Computed values

We ran HSE06-D3(BJ)//r²SCAN+rVV10 on the reaction Zn* + 2 F* + 2 N2H4(g) → Zn vacancy + ZnF2(N2H4)2(g) at a top Zn atom (originally bonded to 4 F and 1 O) on fluorinated (10-10) facet of wurtzite-phase ZnO carrying 11.9 F per square nanometre (1.34 nm² surface cell) (remark: not checked against measurements; the surface is metastable, as it has a lower form) and found that its overall reaction energy per atom removed is 0.54 eV.
We ran a collision-limit estimate on PBE0-D3(BJ) on the gas-phase reaction SiMe3(OiPr) → SiMe3 + OiPr (remark: not checked against measurements) and found that its log10 of an upper bound on the high-pressure rate constant in s⁻¹ (200 °C) is -32.1, its log10 of an upper bound on the high-pressure rate constant in s⁻¹ (300 °C) is -23.0 and its log10 of an upper bound on the high-pressure rate constant in s⁻¹ (400 °C) is -16.7.
We ran r²SCAN+rVV10 on NH3 adsorbed on bare C54-TiSi2(001) (coverage 0.64 per nm², intact) (remark: not checked against measurements; the thin slab distorts; the surface is metastable, as it has a lower form) and found that its adsorption energy (negative if bound) is -1.36 eV.
We ran LAK on r²SCAN geometries on GaAs (space group F-43m) doped with 6.9×10²⁰ cm⁻³ Te occupying 3.12% of the As sublattice (periodic dopants in the neutral charge state, lattice vectors of the r2SCAN-relaxed undoped host, spin-orbit effects omitted) (remark: not checked against measurements) and found that its dopant scattering potential for electrons (rms matrix element times cell volume, between states 0.96 Å⁻¹ apart and 0.42 eV from the band edge) is 30 eV Å³.
We ran r²SCAN+rVV10 on the band of the twist of SiH2 bonded to two Si (mixed with the rock of SiH3 bonded to Si; one mode per cell) at the reacting site before the step Si2H5* → SiH* + SiH4(g) (at two bonded surface atoms (Si-Si2H5 and Si-H)) on otherwise H-covered Si(110) (1.3 nm² cell) and found that its share of the named motion in the band is 62 %.
When an O atom (bonded to 3 Hf at 2.08 to 2.15 Å; 4.7 Å into the amorphous HfO2 from the interface) in a stack of HfO2 film on the GaAs(110) substrate is calculated with PBEsol ΔSCF on HSE06 geometries (remark: atoms' shifts narrowly missed their lab check; one small model of the interface), the core-level O 1s binding-energy shift (relative to the mean line inside the amorphous HfO2) is -0.02 eV, the initial-state part of the O 1s shift (relative to the mean line inside the amorphous HfO2) is 0.05 eV and the final-state (screening) part of the O 1s shift (relative to the mean line inside the amorphous HfO2) is -0.07 eV.
When SiH2Cl2 adsorption on the pristine TiN(111) slab with Ti termination (coverage 1.08 per nm², reacted: split into SiH2 (on Ti) and 2 × Cl (on Ti), 2 Si-Cl bonds opened) is calculated with rev-vdW-DF2 (remark: the same calculation in r2SCAN+rVV10 missed its lab check; other products may be lower), the reactive adsorption energy from the gas (negative if exothermic) is -6.59 eV.
We ran PBEsol on (0001) cleavage through a layer of interstitial H in Co (space group P6_3/mmc) (hydrogen sheet concentration 4.78/nm², equivalent to 1 in every 4 primitive planar cells, neutral supercell, split at an interlayer distance of 1.98 Å) and found that its change in the relaxed work of separation per H atom (its segregation energy from the crystal to the new surface, negative if it embrittles) is -0.62 eV and its relative change in the relaxed work of separation (from the pure crystal's) is -9.4 %.
We ran DD-r²SCAN on F on O's site next to interstitial F in bixbyite In2O3 (space group Ia-3) (in its lowest form at each charge) (remark: the supercell may bias an open shell's anisotropy; not checked against measurements) and found that its lowest principal value of the elastic dipole (positive if it expands the crystal) (charge +1, Fermi level at the valence band top) is 5.9 eV, its middle principal value of the elastic dipole (positive if it expands the crystal) (charge +1, Fermi level at the valence band top) is 10.4 eV and its highest principal value of the elastic dipole (positive if it expands the crystal) (charge +1, Fermi level at the valence band top) is 13.9 eV.
When missing O atom with 2 H atoms added, near the boundary of amorphous Al2O3 on amorphous SiO2 (1.2 angstroms inside the Al2O3 (amorphous) from interface 1) is calculated with HSE06 (remark: one site in one model), the net spin moment (charge state +2) is 0.00 μB.
We ran r²SCAN on a Ga atom (bonded to 4 O; 3.85 Å from the defect) at an O vacancy holding one H (charge +1; as H on metal; the missing O was bonded to 2 Ga and 1 Zn; nearest metals Ga at 1.8 Å, Zn at 1.8 Å, Ga at 2.9 Å, Zn at 3.8 Å and Ga at 3.9 Å) in amorphous InGaZnO4 (remark: not checked against measurements; a learned potential made the glass; without the cell's charged background, about 0.2 eV higher per unit of positive charge; with the core hole its sign may differ) and found that its initial-state Ga 1s binding-energy shift (relative to its element's mean in the defect-free film) is 0.14 eV and its initial-state Ga 1s binding-energy shift (relative to the same atom without the defect) is -0.06 eV.
We ran r²SCAN on an O atom (bonded to 2 In, 1 Ga and 1 Zn; 3.44 Å from the defect) at an O vacancy holding one H (charge +1; as H on metal; the missing O was bonded to 1 In, 1 Ga and 2 Zn; nearest metals Zn at 1.8 Å, Zn at 2.1 Å, In at 2.5 Å, Ga at 2.9 Å and Zn at 3.4 Å) in amorphous In-Ga-Zn-O (In:Ga:Zn = 4:2:3) (remark: such values missed their lab check; a learned potential made the glass) and found that its quadrupole coupling C_Q of ¹⁷O is -2.98 MHz and its field-gradient asymmetry η is 0.42.
We ran rev-vdW-DF2 on the reaction Ru(EtCp)(dmpd)* → Ru(dmpd)* + (EtCp)* on Ru(0001) precovered with 7.5 O per nm² (1.59 nm² cell, dmpd: 2,4-dimethylpentadienyl) (remark: this method missed its lab check on clean surfaces' barriers; any barrier to entering the layer is left out; DFT didn't follow the whole path) and found that its energy of the transition state relative to the gas-phase reactant is 0.06 eV.
We ran r²SCAN+rVV10//rev-vdW-DF2 on the reaction Al(CH3CH(CH2)CH3)(dmap)* → Al(dmap)* + CH3CH(CH2)CH3* on Al-terminated θ-CuAl2(001) (dmap: 1-dimethylamino-2-propoxide) (remark: the same calculation in rev-vdW-DF2 missed its lab check) and found that its activation barrier from the adsorbed reactant is 0.60 eV.
When a freestanding 0.76 nm (100) film of Rh (space group Fm-3m) (4 atomic planes, ordered array of 6.9 Cl adatoms per nm² on the upper surface, at 300 K, current flow in the [001] direction) is calculated with PBEsol on rescaled r²SCAN geometries (remark: not checked against measurements; for the clean film: functionals differ widely on its moments), the ratio to the clean film's ballistic conductance (along the same crystal direction) is 0.608.
When an O atom (bonded to 2 In and 1 Ga; 2.96 Å from the defect) at an O vacancy holding one H (charge -1; as H on metal; the missing O was bonded to 4 In; nearest metals In at 2.0 Å, In at 2.1 Å, In at 2.2 Å, In at 2.8 Å and Ga at 3.3 Å) in In-Ga-O in the amorphous phase (In:Ga at. ratio 1:2) is calculated with HSE06 on r²SCAN geometries (remark: such values missed their lab check; a learned potential made the glass; metals trap two of the electrons, and in HSE06 such forms are almost never as stable as charge +1), the quadrupole coupling C_Q of ¹⁷O is 4.20 MHz.
We ran HSE06 on a vacancy of C in 4H-SiC (space group P63mc) (in its lowest form at each charge) (remark: not checked against measurements) and found that its lowest principal value of the elastic dipole (positive if it expands the crystal) (charge +2, Fermi level at the valence band top) is -4.7 eV, its middle principal value of the elastic dipole (positive if it expands the crystal) (charge +2, Fermi level at the valence band top) is 1.8 eV and its highest principal value of the elastic dipole (positive if it expands the crystal) (charge +2, Fermi level at the valence band top) is 1.8 eV.
When Cs1 K2 (space group P6_3/mmc) (structure optimized with r2SCAN) is calculated with LAK, the ballistic conductance per area (across the (0001) plane) is 0.199 ×10¹⁵ S/m², the ballistic conductance per area (across the (10-10) plane) is 0.191 ×10¹⁵ S/m², the ballistic conductance per area (across the (11-20) plane) is 0.190 ×10¹⁵ S/m² and the ballistic conductance per area (across the (10-11) plane) is 0.202 ×10¹⁵ S/m².
When the gas-phase dissociative ionization e⁻ + GeCpMe3 → GeMe3 + Cp⁺ + 2 e⁻ is calculated with r²SCAN-D4//ωB97X-D3(BJ) (remark: not checked against measurements), the thermochemical threshold energy at 0 K is 10.76 eV.
We ran LAK ΔSCF on r²SCAN geometries on a hydroxyl's O at interstitial H (charge +1) in amorphous In-Ga-Zn-O (In:Ga:Zn = 1:1:2) (remark: a learned potential made the glass; some sites include a lasting rearrangement of the glass) and found that its scatter (1σ) of the core-level O 1s binding-energy shift (over 23 sites) is 0.38 eV.
We ran DD-PBE0 on Cl on O's site in amorphous In-Zn oxide (In:Zn = 1:3) (at an O site originally bonded to Zn at 1.92 Å, Zn at 1.96 Å, Zn at 1.99 Å, Zn at 2.02 Å) (remark: a learned potential made the glass; not checked against measurements; one site in one model; includes a lasting rearrangement of the glass) and found that its reaction energy of filling the O vacancy (negative if favourable) (from ½Cl2, charge 0 when empty and +1 when filled, Fermi level at the conduction band minimum) is -2.41 eV and its reaction energy of filling the O vacancy (negative if favourable) (from ½Cl2, charge +2 when empty and +1 when filled, Fermi level at the conduction band minimum) is -2.30 eV.
When the O2CH⁻ + TiCl3 fragmentation channel in DEA to gaseous TiCl3(O2CH) is calculated with ωB97M-V//ωB97X-D3(BJ) (remark: not checked against measurements), the thermochemical threshold energy at 0 K is 0.32 eV.
We ran transition-state theory with Eckart tunneling on ωB97M-V//ωB97X-D3(BJ) on the gas-phase ligand exchange WH2Cp2 + SiH2Cl2 → WHCp2Cl + SiH3Cl (remark: not checked against measurements) and found that its log10 of the reaction probability per collision (100 °C, high-pressure limit) is -25.0, its log10 of the reaction probability per collision (200 °C, high-pressure limit) is -20.8, its log10 of the reaction probability per collision (300 °C, high-pressure limit) is -18.0 and its log10 of the reaction probability per collision (400 °C, high-pressure limit) is -16.1.
We ran r²SCAN+rVV10 on a twofold-coordinated N with a dangling bond (bonded to two Si) near the Si3N4/Si(001) interface (0.4 Å into the Si from interface 1, total charge 0, reaction: N• + H2 → N-H + H) (remark: one path at one site in one model; the released atom ends up bonded, not free; the reactants have a lower arrangement; not checked against measurements) and found that its energy of the initial state relative to the neutral dangling bond alone and H2 in the gas is 0.66 eV.
We ran r²SCAN + Boltzmann transport with a constant mean free path on Li1 Sn1 (space group P2/m) (r2SCAN-relaxed structure, b < a < c) (remark: this method missed its lab check; the bands' parts of the mean Hall coefficient nearly cancel, so unequal scattering could change even its sign; so anisotropic that a polycrystal's value can lie far from the mean) and found that its ordinary weak-field Hall coefficient at 295 K (negative if electron-like) (averaged over directions) is 1.06 ×10⁻¹⁰ m³/C.
When polar orthorhombic (Pca21) HfO2 with Mg on 6.25% of the cation sites and compensating vacancies on 3.12% of the O sites (stress-free, one quasi-random Hf30Mg2O62 cell, uniform polarization reversal with the polar and spacer layers swapping roles) is calculated with r²SCAN+rVV10 (remark: not checked against measurements), the energy of the reversed state relative to the start, with the dopants left in place is 36.3 meV per formula unit and the spontaneous polarization (half the charge switched along c) is 46.6 μC/cm².
We ran PBE0-D3(BJ)/SMD//B3LYP-D4 on the aqueous cleavage of the Si-F bond of Si(OSiH3)3-F (a cluster model of fluorinated SiO2) by water (helped by NH4⁺) (microsolvated by 3 extra waters, 1 mol/L etchant, associative route) (remark: this method missed its lab check) and found that its Gibbs energy barrier at 25 °C (largest rise from the reactants or any minimum reached first) is 83.7 kJ/mol and its log10 of the Eyring rate per bond in s⁻¹ (25 °C, 1 mol/L of etchant) is -1.9.
We ran r²SCAN on interstitial H near the interface of GeO2 on Ge(001) (1.7 Å into the amorphous GeO2 from interface 1, bonded to 1 O at charge +1, bonded to 1 H at charge -1, Fermi level at the VBM of Ge, against H2 molecules) (remark: one site in one model; not checked against measurements) and found that its formation energy (charge +1) is 0.18 eV.
We ran PBE0-D3(BJ)//ωB97X-D3(BJ) on the gas-phase ion-pair formation e⁻ + Rh(OMe)3 → Rh(OMe)2⁻ (rearranged) + OCH3⁺ (rearranged) + e⁻ (remark: not checked against measurements) and found that its thermochemical threshold energy at 0 K is 7.81 eV.
When P42/nmc tetragonal ZrO2:(Al,F), Al on 12.5% of cation sites, F on 6.25% of anion sites (σ = 0, single SQS configuration, Zr28Al4O60F4) is calculated with r²SCAN+rVV10 (remark: not checked against measurements), the shortest edge of the pseudocubic cell is 5.035 Å, the middle edge of the pseudocubic cell is 5.070 Å and the longest edge of the pseudocubic cell is 5.217 Å.
When the gas-phase reaction GaH2(NMe2) → GaH3 + MeN=CH2 is calculated with PBE0-D3(BJ) (remark: not checked against measurements), the reaction enthalpy at 298 K is 156.4 kJ/mol and the reaction entropy at 298 K and 1 bar is 155 J/(mol K).
When an arsenic-on-hafnium substitution in baddeleyite-type HfO2 (charge -2, spin 1/2, about C1 symmetry, nucleus: O with 3 Hf at 2.05 to 2.15 Å, 2.95 Å from the atom with the most spin) is calculated with PBEsol on HSE06 geometries (remark: this charge is never the stable one), the isotropic ¹⁷O hyperfine coupling a is -11.3 MHz, the axial ¹⁷O hyperfine coupling b (A∥ = a + 2b) is -1.62 MHz, the quadrupole coupling eQVzz/h of ¹⁷O is 0.76 MHz and the net spin on the atom (in its Voronoi cell) is 0.020 electrons.